First-principles data

According to DFT-PBEsol, TaSi3Ge4 in R3m has a lowest optical phonon at the zone centre (negative if imaginary) of -30.26 cm⁻¹. According to SCAN, cubic NiP2 (remark: doubtful: it includes the strain energy of another functional's geometry) has a formation energy of -0.43 eV/atom. Measurements on NiP2 (C2/c) find a formation enthalpy of -129.3 kJ/mol (298 K, relative to white phosphorus).